PBE run on Si4C2SnGe (Pm) finished: mean distance from Ge to its 3 nearest neighbours = 2.097 Å, mean distance from Sn to its 3 nearest neighbours = 2.234 Å
rev-vdW-DF2 run on Ge₄AsS₂Cl (Pm) finished: mean distance from Ge to its 3 nearest neighbours = 2.510 Å
r2SCAN run on Ge5C7 (Cm) finished: mean distance from Ge to its 3 nearest neighbours = 2.117 Å
r2SCAN run on Ge2Si5C5 (Cm) finished: mean distance from Ge to its 3 nearest neighbours = 2.234 Å
PBEsol run on Na₄GeO₃ (Cc) finished: mean distance from Ge to its 3 nearest neighbours = 1.849 Å